formula; symmetry; case; method; bulk modulus B0 [GPa]
Hf2Au2InGa; R3m; 2 + 2 superlattice; DFT-PBEsol; 132
LiTlBr4; C2/m; -; PET-OMat-S+D3(BJ) (machine-learned potential); 17
Ag2AlGaO4; R-3m; 1 + 1 superlattice; DFT-PBEsol; 163
ordered Zr0.5Ti0.5TaCo; Cmmm; (1+1) SL; MACE-MPA-0 (machine-learned potential); 178
AlGaN2; P3m1; 1 + 1 superlattice; PET-MAD-S 1.6 (machine-learned potential); 195
Ti4GeBCP; P-6m2; 2 + 2 superlattice; PET-OMat-S (machine-learned potential); 150
Rh6FeIr; P-3m1; (2+2) SL; MACE-MPA-0 (machine-learned potential); 259
ordered Sr0.5Ca0.5NbO3; P4/mmm; (1+1) SL; DFT-PBEsol; 191
NaLiTiCrSe4; P2; (2+2) SL; MACE-MPA-0 (machine-learned potential); 46
ordered Ta0.5Nb0.5Al3; P4/nmm; (2+2) SL; PET-OMAD-S (machine-learned potential); 119
ordered Ta0.5Nb1.5CoNi; I4mm; (1+1) SL; SevenNet-l3i5 (machine-learned potential); 253
ScAu; Pmma; -; DFT-r2SCAN; 113